First-principles data

According to PBEsol+DMFT at 600 K with a fixed double counting, B20 manganese monosilicide (double counting: fixed, kelvin: 600) has a magnetic-ion PDOS normalized to the total DOS at the poorer DMFT gap edge (0 when the gap is absent or determined by a wide band) of 0.0 %.